First-principles data

Q: What does GGA-PBEsol give for a Cd_{Au} center in AuPt3 [C2/m] (1 in every 9 substituted)?
A: The ΔE_sub is -0.9 eV.

Task: estimate the r²SCAN+SOC result for a Cu_{Au} center in AuCo2Hf5 [I4/mcm] (1 in every 4 substituted).
Answer: ΔE_sub 1.3 eV

Task: estimate the r²SCAN result for an Ir_{Pt} center (site 1 of 4) in AgPt9V2 [P4/mmm] (1 in every 18 substituted).
Answer: ΔE_sub 0.8 eV

Q: What does r²SCAN+D3(BJ)-ATM give for Ge substituting for S (site 3 of 3) in HfS3 [P21/m] (1 in 24) (remark: doubtful: it includes the strain energy of another functional's geometry)?
A: The ΔE_sub is 4.7 eV.

Q: What does GGA-PBEsol give for Zn substituting for Sn (site 2 of 3) in La4GaSn3 [Pmm2] (1 in 12)?
A: The ΔE_sub is 1.7 eV.

Q: What does r²SCAN give for a S_{O} center (3-fold site) in SnBi12O20 [I23] (1 in every 20 substituted)?
A: The ΔE_sub is 1.8 eV.

Task: estimate the GGA-PBEsol result for Bi substituting for Si (next to 3 Pt and 6 Zr) in ZrPtSi [P31m] (1 in 9).
Answer: ΔE_sub 2.8 eV

Q: What does r²SCAN give for P substituting for O (site 1 of 3) in gamma-Ti3O5 [C2/c] (1 in 20)?
A: The ΔE_sub is 6.1 eV.